First-principles data

Task: estimate the HSE06 ΔSCF on r²SCAN+rVV10 geometries result for an N atom (bonded to 3 H, and to Si of the surface) of intact adsorbed NH3 on beta-Si3N4 (10-10) (clean surface) (coverage 0.76 per nm²) (remark: its lab check passed, but had no case like this).
Answer: N 1s core-level binding energy (CLBE, from the surface's pre-adsorption vacuum level, aligned to one measured peak) 409.08 eV and N 1s core-level shift with respect to the substrate line 5.49 eV

Task: estimate the HSE06 ΔSCF on r²SCAN+rVV10 geometries result for an N atom (bonded to 2 C and Hf, and to Hf of the surface; N-C 1.47 to 1.48 Å, N-Hf 2.52 Å, N-surface Hf 2.18 Å) of intact adsorbed HfCp(NMe2)3 on bare monoclinic HfO2(001) (coverage 0.95 per nm²) (remark: its lab check passed, but had no case like this; the surface is metastable, as it has a lower form; partly dissociated, with a bond stretched by over 18%; a bond of the surface opens).
Answer: N 1s core-level binding energy (CLBE, from the surface's pre-adsorption vacuum level, aligned to one measured peak) 403.68 eV

Q: What does RPBE ΔSCF on r²SCAN+rVV10 geometries give for a surface N atom (bonded to 5 Ti, and to Si of the adsorbate; 0.1 Å above the adsorbate-free surface's top heavy atom) beside intact adsorbed SiF2 on bare TiN(100) (coverage 0.86 per nm²) (remark: its lab check passed, but had no case like this)?
A: The N 1s binding energy (referenced to the Fermi level, calibrated to one measured line) is 397.25 eV and the N 1s core-level shift with respect to the substrate line is 0.03 eV.

Task: estimate the PBEsol ΔSCF on r²SCAN+rVV10 geometries result for a surface N atom (bonded to H and Si, and to Al of the adsorbate; level with the adsorbate-free surface's top heavy atom) beside the adsorbed product of the step N-H* + AlCl3 → N-AlCl2* + HCl on (101) surface of α-cristobalite SiO2 with NH2 at a coverage of 4.9 nm⁻² (coverage 0.61 per nm²) (remark: its lab check passed, but had no case like this; one of several forms of this termination; the surface is metastable, as it has a lower form; the product may have lower forms).
Answer: N 1s core-level binding energy (CLBE, from the surface's pre-adsorption vacuum level, aligned to one measured peak) 401.98 eV